First-principles data

With DFT-PBEsol, we obtain for 2H delafossite AlCuO2 (strained +6.75% in shear between [1-100] and [0001]) a calculated band gap of 1.93 eV.
With DFT-r2SCAN, we obtain for β-Cu2As2O7 (uniaxial [001] strain of +1.6%, laterally clamped) a calculated band gap of 0.68 eV.
With DFT-r2SCAN, we obtain for HfTaW2Si4 [Pmmm] a calculated band gap of 0.00 eV.
With AM05, we obtain for orthorhombic CrVB4 [Pmma] (same cell size and shape as VWB4) a calculated band gap of 0.00 eV.